First-principles data

| Crystal | Space group | Case | Theory | Result | experiment |
|---|---|---|---|---|---|
| cubic platinum(II) iodide | Im3̄m, cubic | - | HSE06 | theoretical least direct gap 0.79 eV; theoretical band gap with spin-orbit coupling 0.84 eV | - |
| orthorhombic Mg₂GaSbN₄ | Pmn2₁, orthorhombic | temperature: 300 | Boltzmann equation in r²SCAN | mean lattice thermal conductivity in r2SCAN at 300 K 61.5 W/(m K); lattice thermal conductivity in its worst direction at 300 K by the Boltzmann equation in r2SCAN 46.09 W/(m K); ratio of the best direction's lattice thermal conductivity to the worst's at 300 K by the Boltzmann equation in r2SCAN 1.64; mean width of the phonons, as a share of their frequency, at 300 K by the Boltzmann equation in r2SCAN 0.43 %; share of the lattice thermal conductivity that is tunnelling between modes at 300 K by the Boltzmann equation in r2SCAN 0.34 % | - |
| trigonal NaLiTe₆ | P3m1, trigonal | - | HSE06 | theoretical band gap 0.0 eV | - |
| ScP | F-43m | - | HSEsol | theoretical band gap 2.3 eV | ScP (Fm-3m): band gap 1.1 eV (p to d gap) |